Formula & Symmetry & Case & Method & Remark & Result \\
\hline
rhombohedral silicon dioxide & No. 155 & C$_\text{Si}$, 1 in 9 & GGA-PBE & - & unit cell dimension a 7.837 angstrom; cell parameter along the c axis 7.657 angstrom; average nearest-neighbor distance at the 4-coordinate dopant site 1.399 angstrom; relative change in mean atomic volume -7.176 % \\
rhombohedral CoNi & No. 166 & Co$_\text{Ni}^{0}$, 32-atom cell, Ni-rich & GGA-PBEsol & - & energy of formation -0.03 eV \\
orthorhombic MnVO$_4$ & No. 65 & (100) surface, 9.4 Å film & GGA-PBEsol & - & magnetic moment 0.60 Bohr magnetons per atom \\
WMoN & P2/m & (110) surface, 7.4 Å film & r²SCAN & - & workfunction 4.02 eV \\
tetragonal W$_4$BO & No. 119 & (100) surface, 4.4 Å film & LDA & - & workfunction 4.56 eV \\
monoclinic AsTaO$_4$ & No. 7 & - & GGA-PBEsol & - & ε$_∞$ (isotropic average) 5.459; mean long-wavelength refractive index 2.337 \\
Cs4HFI2 & Cmmm, No. 65 & - & BLYP & - & atomic volume 44.2 Å^3/atom \\
cubic AuLiGa & No. 216 & (110) surface, 10.6 Å film & PBE+D3(BJ) & - & workfunction 3.48 eV \\
orthorhombic Pb$_3$Se$_2$Te & No. 71 & Se$_\text{Pb}^{0}$ (site 1 of 2), 30-atom cell & r²SCAN & - & average outward displacement of the defect's nearest neighbors 0.053 angstrom; largest displacement of a host atom 0.319 angstrom \\
trigonal SnSi$_2$ & No. 164 & (11$\bar{2}$0) surface, 8.3 Å film, hydrogen-capped & LDA & - & electron affinity 3.69 eV \\
MoSe2 & P63/mmc & Bi substituting for Mo, under -3% of biaxial strain in the (0001) plane, 1 in 8 & LDA+U & doubtful: the moment doesn't fit the electron count, so bands are partly filled on this k-mesh & computed energy gap between occupied and unoccupied states 0.000 eV \\
MgCdS2 & R3m & Cl substituting for S (next to 1 Cd and 3 Mg), 1 in 14 & PBE+D3(BJ) & doubtful: it includes the strain energy of another functional's geometry & substitution energy E$_{sub}$ 1.21 eV \\
orthorhombic PdAuSn$_8$ & No. 21 & - & GGA-PBE & - & computed band gap E$_g$ 0.00 eV \\
SnPt$_2$Se$_6$ & - & 2D sheet & GGA-PBEsol & - & formation energy -0.38 eV atom⁻¹ \\
monoclinic GaScAl$_2$O$_6$ & No. 14 & - & r²SCAN & - & formation energy -2.94 eV atom⁻¹ \\
monoclinic In$_3$GaP$_4$ & No. 8 & (010) surface, 4.1 Å film & CHGNet 0.3.0 (machine-learned potential) & - & specific surface energy 0.21 J/m2 \\